Task: estimate the transition-state theory on rev-vdW-DF2//r²SCAN+rVV10 (no better than guessing on published processes) result for the initial uptake of bis(ethylcyclopentadienyl)ruthenium after the inhibitor aniline (100 Pa; a layer with a one-molecule gap in each cell wherever it stays) on Cu2O(100) with 5.6 bridging OH per nm² (a model of copper's native oxide) versus methylated amorphous SiO2 (a model of SiOCH), with 2.8 Si-CH3 and 1.4 OH per nm² (precursor at 10 Pa) (remark: this method missed its lab check on sticking probabilities; first steps on ideal surfaces, not a film's selectivity; one patch of a glass that a learned potential made; the limits are for a further step that takes 1 s or no time; the slab may have a lower form; this approach missed its lab check on selectivity; uptake on SiOCH is rough; uptake on oxidised Cu is rough).
Answer: lower limit of log10 of the uptake rate on oxidized Cu over that on SiOCH at 150 °C -0.4 and upper limit of log10 of the uptake rate on oxidized Cu over that on SiOCH at 150 °C 2.6